Simulation summary

alpha-manganese tetrafluoride | r2SCAN+U | root-mean-square displacement of Mn along one axis at 298 K: 0.091 Å | root-mean-square displacement of F along one axis at 298 K: 0.122 Å
Ag4TeO5 (space group I4/m) | r2SCAN | root-mean-square displacement of Ag along one axis at 298 K: 0.120 Å | root-mean-square displacement of Te along one axis at 298 K: 0.075 Å | root-mean-square displacement of O along one axis at 298 K: 0.126 Å
ordered BaTe0.5S0.5 (space group P63/mmc) | r2SCAN+rVV10 | root-mean-square displacement of Ba along one axis at 298 K: 0.109 Å | root-mean-square displacement of Te along one axis at 298 K: 0.110 Å | root-mean-square displacement of S along one axis at 298 K: 0.112 Å
Sr3Te2Se (space group Immm) | r2SCAN+rVV10 | root-mean-square displacement of Sr along one axis at 298 K: 0.106 Å | root-mean-square displacement of Te along one axis at 298 K: 0.101 Å | root-mean-square displacement of Se along one axis at 298 K: 0.104 Å